formula & symmetry & theory & remark & result & measured \\
\hline
HgZn2S2Se & Cm & mBJ & - & computed band gap 1.3 eV & - \\
Hf2Sn2O & P4/mmm & DFT (PBEsol) & - & lowest optical phonon at the zone centre (negative if imaginary) 25.17 cm⁻¹ & - \\
Cu2ZnAl2Se5 & Cm & MACE-MPA-0 (machine-learned potential) & - & bulk modulus 62 GPa & - \\
L12 Ni3Fe & - & DFT-LDA & - & net moment 1.2 μB/atom & saturation moment per atom 1.2 μB (Cu3Au type, ordered, approximate) \\
Li2SiF6 & P-31m & optB86b-vdW & - & mean electron mass 0.71 m_e & - \\
Ta3CN2 & Amm2 & DFT (PBEsol) & - & volume 11 Å³/atom & - \\
K2SnTaO6 & Fm-3m & DFT (PBEsol) & - & volume 13 Å³/atom & - \\
La6Cu2SiGeSe14 & P3 & DFT (PBEsol) & without LO-TO splitting & top optical phonon 427 cm-1 & - \\